First-principles data

[r²SCAN+D3(BJ)] BaCuZnAl (R3m), Zn(Cu)⁰, 32-atom supercell, elemental reference states: defect formation enthalpy ΔHf = 0.01 eV
[r²SCAN+SOC] La₂Zn₂In₃ (P2₁/m), V(La)⁰ (12-fold site), 28-atom supercell, elemental reference states (remark: doubtful: it includes the strain energy of another functional's geometry): defect formation enthalpy ΔHf = 3.71 eV
[LDA] LiPtIn₂ (Fm3̄m), V(Pt)⁰, 32-atom supercell, elemental reference states (remark: doubtful: it includes the strain energy of another functional's geometry): defect formation enthalpy ΔHf = 2.31 eV
[PET-OMat-S (machine-learned potential)] ordered Sc₀.₅Al₀.₅N (P2/m), V(N)⁰ (site 3 of 4), 32-atom supercell, elemental reference states: defect formation enthalpy ΔHf = 3.62 eV
[LDA] TaOCl₂Br (C2/m), V(Ta)⁰, 30-atom supercell, elemental reference states (remark: doubtful: it includes the strain energy of another functional's geometry): defect formation enthalpy ΔHf = 10.03 eV
[r²SCAN+rVV10] Ir3Co (Pmmm), neutral Ir vacancy (next to 4 Co and 8 Ir), 32-atom cell, Ir-rich (remark: doubtful: it includes the strain energy of another functional's geometry): defect formation enthalpy ΔHf = 2.31 eV
[r²SCAN-L] Ti₂AlC (R3m), Al(Ti)⁰ (site 1 of 2), 64-atom supercell, elemental reference states (remark: doubtful: it includes the strain energy of another functional's geometry): defect formation enthalpy ΔHf = 1.80 eV
[HSE06] cubic Laves phase HfMo₂, V(Mo)⁰, Hf-rich case, periodic cell with 24 atoms (remark: doubtful: it includes the strain energy of another functional's geometry): defect formation enthalpy ΔHf = 3.81 eV
[LDA] KAgSiF₆ (P312), Oᵢ⁰, 27-atom supercell, elemental reference states (remark: doubtful: it includes the strain energy of another functional's geometry): defect formation enthalpy ΔHf = 1.28 eV
[HSE06] Ta₂Ru₅Al₃ (P1̄), V(Ru)⁰ (site 2 of 3), 30-atom supercell, elemental reference states (remark: doubtful: it includes the strain energy of another functional's geometry): defect formation enthalpy ΔHf = 3.45 eV
[OFR2] Sr₂CoNbO₆ (Fm3̄m), Co(Nb)⁰, 40-atom supercell, elemental reference states (remark: doubtful: it includes the strain energy of another functional's geometry): defect formation enthalpy ΔHf = 8.20 eV
[PBEsol] Sc3AlO6 (C2/m), neutral Sc vacancy (6-fold site), 40-atom cell, from the pure elements: defect formation enthalpy ΔHf = 12.04 eV
[HSE06] ordered Hf₀.₅Ti₀.₅Se₂ (Imma), Fᵢ⁰, 24-atom supercell, elemental reference states (remark: doubtful: it includes the strain energy of another functional's geometry): defect formation enthalpy ΔHf = 0.20 eV
[SOGGA11] Sr₄Zn₃Ge (Pmm2), V(Ge)⁰, 32-atom supercell, elemental reference states (remark: doubtful: it includes the strain energy of another functional's geometry): defect formation enthalpy ΔHf = 1.87 eV
[SevenNet-l3i5 (machine-learned potential)] In₅AlAs₆ (R3), V(As)⁰ (site 4 of 4), 48-atom supercell, elemental reference states: defect formation enthalpy ΔHf = 2.16 eV
[PBEsol] CaMg₆Zn₆ (P6/mmm), V(Mg)⁰ (12-fold site), 39-atom supercell, elemental reference states: defect formation enthalpy ΔHf = 0.60 eV